We ran HSE06 hybrid DFT on Cu$_7$PS$_6$ in P2$_1$3, no. 198 and found that its theoretical bandgap energy is 1.91 eV. When Ba$_2$Ac$_2$S$_5$ in Cmce, no. 64 is calculated with HSE06 hybrid DFT, the theoretical bandgap energy is 3.04 eV. We ran HSE06 hybrid DFT on Ba$_2$CoUO$_6$ in Fm$\bar{3}$m, no. 225 and found that its theoretical bandgap energy is 2.98 eV. We ran r2SCAN meta-GGA on Sr$_2$CuAu in P2$_1$/m, no. 11 and found that its theoretical bandgap energy is 0.00 eV. We ran r2SCAN+rVV10 on BaYAlTe$_4$ in P2$_1$/m, no. 11 and found that its theoretical bandgap energy is 1.09 eV. When Tl$_6$WO$_{12}$ in R$\bar{3}$, no. 148 is calculated with r2SCAN meta-GGA, the theoretical bandgap energy is 0.55 eV. We ran HSE06 hybrid DFT on La$_5$Ga$_4$SnSb$_{10}$ in P1, no. 1 and found that its theoretical bandgap energy is 0.00 eV. We ran HSE06 hybrid DFT on ZnNi$_2$TeO$_6$ in Pnnm, no. 58 and found that its theoretical bandgap energy is 3.12 eV.